Computed values

Formula & Symmetry & Theory & Remark & Result \\
\hline
Se$_2$S & P1, No. 1 & r²SCAN + spin-orbit coupling & The undoped crystal's own electrons and holes change the coefficient by 10 μV/K or more up to 10¹⁸ per cm³ at 900 K, and the second set's often at heavier doping and lower temperature too. Those values hang on the gap, and on giving electrons and holes the same relaxation time. r2SCAN usually makes a gap too narrow. HSE06 gives these bands a gap of 1.95 eV & undoped Seebeck coefficient at 900 K -555 μV/K \\
WMg$_2$CaN$_4$ & Pmn2$_1$, No. 31 & r2SCAN & signs depend on the cell's orientation & NLO coefficient d31 4.64 pm/V; NLO coefficient d33 -2.97 pm/V; NLO coefficient d32 2.91 pm/V \\